DFT results

Calculations on InCu<sub>2</sub>Er [Fm-3m] with DFT (PBEsol) yield a density of states within about 0.4 eV of the Fermi energy of 1.533 states/eV per atom, a spin polarization near the Fermi level of -72.63 % and a largest atomic spin magnetic moment of 2.610 Bohr magnetons. Calculations on O<sub>i</sub><sup>×</sup> in HfCo<sub>2</sub>CSi [Cmcm] (30-atom cell, from the pure elements) with r2SCAN+rVV10 yield a ΔE<sub>f</sub> of 0.5 eV. Calculations on Pd<sub>2</sub>Pu [Fd-3m] with DFT (LDA) yield a density of states within about 0.4 eV of the Fermi energy of 2.304 states/eV per atom, a spin polarization near the Fermi level of 79.69 % and a largest atomic spin magnetic moment of 5.133 Bohr magnetons. With mBEEF, we obtain for Ca<sub>Na</sub> in InNaK<sub>2</sub>Br<sub>4</sub> [P2/m] (1 in 4) a calculated largest spacing between adjacent energy levels near the Fermi level of 3.218 eV and a calculated energy gap between occupied and unoccupied states of 0.000 eV. With GFN1-xTB (tight binding), we obtain for V<sub>S</sub><sup>×</sup> (site 4 of 8) in Mo<sub>2</sub>WTaS<sub>8</sub> [Pm] (24-atom cell) a density of states within about 0.4 eV of the Fermi energy of 0.416 states/eV per atom. Calculations on the (010) surface of Tl5F3Br2 [C2/m] (4.3 Å film) with DFT (PBEsol) yield an ionization potential of 5.3 eV. With hybrid DFT (HSE06), we obtain for Ca<sub>i</sub><sup>×</sup> in CaSrNI [R3m] (28-atom cell) (remark: doubtful: the moment doesn't fit the electron count, so bands are partly filled on this k-mesh) a calculated largest spacing between adjacent energy levels near the Fermi level of 1.951 eV, a calculated energy gap between occupied and unoccupied states of 0.000 eV, a net spin magnetic moment per cell of 1.75 Bohr magnetons and a largest atomic spin magnetic moment of 0.215 Bohr magnetons. Calculations on the (11-20) surface of Ca2Zn2SiGe [P-6m2] (6.3 Å film) with HSEsol (remark: doubtful: it includes the strain energy of another functional's geometry) yield a surface energy σ of 1.3 J m-2. Calculations on N<sub>i</sub><sup>×</sup> in Nb<sub>4</sub>Ta<sub>2</sub>CN<sub>5</sub> [P-6m2] (48-atom cell) with DFT (r2SCAN) yield a density of states within about 0.4 eV of the Fermi energy of 0.175 states/eV per atom. Calculations on Si<sub>i</sub><sup>×</sup> in RuHf<sub>2</sub>Si<sub>2</sub> [P4/mbm] (30-atom cell, from the pure elements) with DFT (r2SCAN) yield a ΔE<sub>f</sub> of 1.4 eV. Calculations on Re<sub>6</sub>Ta<sub>5</sub>Si [Cmmm] with DFT (r2SCAN) yield an enthalpy of formation of -0.4 eV/atom. With MACE-MPA-0+D3(BJ) (machine-learned potential), we obtain for P substituting for O in antiperovskite Ba3SnO [Pm-3m] (1 in 8) a substitutional energy of 5.0 eV. With SevenNet-l3i5 (machine-learned potential), we obtain for Hf<sub>Ti</sub> (next to 2 As, 3 Ga and 10 Ti) in Ga<sub>3</sub>Ti<sub>10</sub>As<sub>3</sub> [P-62m] (1 in 20) a substitutional energy of 0.1 eV. Calculations on the (0001) surface of Ca2RuZn6 [P-3m1] (5.8 Å film) with DFT (LDA) yield an E<sub>vac</sub> − E<sub>F</sub> of 3.5 eV. With DFT (r2SCAN), we obtain for GaMoO<sub>3</sub> [C2/c] (remark: not the ground state) an enthalpy of formation of -1.8 eV/atom. Calculations on Pt<sub>4</sub>BaSi<sub>4</sub>(001) surface [I4/m] (6.9 Å film) with hybrid DFT (HSE06) yield a density of states within about 0.2 eV of the Fermi energy of 0.394 states/eV per atom. Calculations on V<sub>Ba</sub><sup>×</sup> (9-fold site) in Pt<sub>5</sub>Ba<sub>8</sub> [Amm2] (26-atom cell) with r2SCAN+SOC yield a density of states within about 0.4 eV of the Fermi energy of 0.599 states/eV per atom. Calculations on CoZrSi(010) surface [Pnma] (3.8 Å film) with DFT (r2SCAN) yield an average nearest-neighbor distance ⟨d<sub>NN</sub>⟩ of 2.307 angstrom, a height difference between the highest and lowest nuclei in the film of 2.297 angstrom and a minimum interatomic distance of 2.251 angstrom. Calculations on Zn<sub>In</sub> in GaIn<sub>3</sub>Mg<sub>2</sub>O<sub>8</sub> [R-3m] (1 in 12) with DFT (r2SCAN) yield a cell parameter a of 6.232 angstrom, a unit cell dimension c of 15.09 angstrom, a mean dopant–neighbour distance over the 6 closest atoms of 2.090 angstrom and a relative change in volume per atom of -0.999 %. With optB86b-vdW, we obtain for Ga<sub>4</sub>Co<sub>5</sub>Cr [P4/mmm] a density of states within about 0.2 eV of the Fermi energy of 0.639 states/eV per atom, a spin polarization near the Fermi level of 51.41 % and a largest atomic spin magnetic moment of 1.481 Bohr magnetons. With hybrid DFT (HSE06), we obtain for AlNiPdRh [F-43m] (remark: doubtful: the run may have ended in a false, metastable or unconverged electronic or spin state) a density of states within about 0.4 eV of the Fermi energy of 0.575 states/eV per atom, a spin polarization near the Fermi level of -75.16 % and a largest atomic spin magnetic moment of 1.107 Bohr magnetons. With WC, we obtain for V<sub>2</sub>NbC<sub>2</sub> [R-3m] a density of states within about 0.4 eV of the Fermi energy of 0.546 states/eV per atom. With r2SCAN+rVV10, we obtain for a sheet of MoVSe2Te2 [Pm] (2 layers) a cleavage energy E<sub>cl</sub> of 0.4 J m-2. Calculations on InMgCa(100) surface [P4/nmm] (13.4 Å film) with r2SCAN+SOC yield an E<sub>vac</sub> − E<sub>F</sub> of 3.3 eV. Calculations on Cu<sub>5</sub>PtCo [Cm] with DFT (PBEsol) yield a cell volume per atom of 12 Å³/atom. Calculations on a (100) film of HfTiC2 (about 10 Å thick ({110} on the underlying cubic axes), with Nb for the outermost Ti) with DFT (r2SCAN) yield a density of states within about 0.2 eV of the Fermi energy of 0.379 states/eV per atom. With DFT (LDA), we obtain for Bi substituting for V (site 2 of 2) in Mo2V2S3Se5 [Pm] (1 in 4) (remark: doubtful) a net spin magnetic moment per cell of 0.564 Bohr magnetons. Calculations on La substituting for Ca in CaSi2 [I41/amd] (1 in 10) with hybrid DFT (HSE06) yield a density of states within about 0.4 eV of the Fermi energy of 0.228 states/eV per atom. Calculations on AlZn<sub>2</sub>Pt<sub>5</sub>(100) surface [Pbam] (10.8 Å film) with DFT (r2SCAN) yield an E<sub>vac</sub> − E<sub>F</sub> of 4.9 eV. With DFT (PBEsol), we obtain for Cu<sub>3</sub>Co<sub>11</sub> [P-6m2] an enthalpy of formation of 0.1 eV/atom. With hybrid DFT (HSE06), we obtain for ZnCo5Al3Si6 [P31m] (far pair) a density of states within about 0.4 eV of the Fermi energy of 0.135 states/eV per atom. With SevenNet-0 (machine-learned potential), we obtain for Sb substituting for Ti in TiAl2 [Cmmm] (1 in 12) a substitutional energy of 1.8 eV.